Calculated properties

## GaAlN2 [P4/mmm], (110) surface, 10.3 Å film
BLYP results
EA: 3.42 eV